Simulation summary

Ti2AlN (P63/mmc, #194), vacancy-mediated Bi diffusion, substitutional on the Al site, paired with V_Al
functional: DFT (r2SCAN)
transition-state bismuth magnetic moment: 0 Bohr magnetons
V_rel (saddle point): 7.6 Å^3
shortest Bi-Ti interatomic distance at the saddle point: 2.85 angstrom
shortest Bi-Al interatomic distance at the saddle point: 2.86 angstrom